Computed values

Ir1 Ti3 (space group No. 225) | r2SCAN+rVV10 | D(E) averaged from about 0.4 eV below to about 0.4 eV above E_F: 1.385 states/eV per atom
Mo3 S2 Se8 W2 (space group No. 8), 2D slab, 2 ML | HSE12s (remark: doubtful) | E_vac − E_VBM: 5.6 eV
Li2 S4 Si1 Zn1 (space group No. 82), (100) surface, 13.8 Å slab | PBEsol | E_vac − E_VBM: 6.3 eV
C3 N4 Zr7 (space group No. 8), Si_C (site 2 of 3), on 1 of 9 sublattice sites | r2SCAN+SOC | D(E) averaged from about 0.4 eV below to about 0.4 eV above E_F: 0.242 states/eV per atom
Al1 B1 Ga2 N4 (space group No. 111), Si_B, on 1 of 4 sublattice sites | r2SCAN | cell parameter a: 4.280 Å | unit-cell parameter c: 4.302 Å | average distance from the impurity site to the 4 nearest atoms: 1.777 Å | per-atom volume change ΔV/V_0: 2.797 %
Mg4YPt2 (space group P42/mnm), (001) surface, 6.7 Å film | PBEsol (remark: doubtful) | D(E) averaged from about 0.2 eV below to about 0.2 eV above E_F: 0.589 states/eV per atom
Ba2 Ir1 O4 (space group No. 139), P_Ir, on 1 of 5 sublattice sites | PBEsol | cell parameter a: 4.075 Å | unit-cell parameter c: 13.02 Å | average distance from the impurity site to the 6 nearest atoms: 1.960 Å | per-atom volume change ΔV/V_0: 2.785 %
Br1 Cs3 H2 (space group No. 164), Ba_Cs (next to 6 H), on 1 of 12 sublattice sites | r2SCAN0 (remark: doubtful) | net spin magnetisation per cell: 0.000 μB | largest single-site spin moment (m_max): 0.000 μB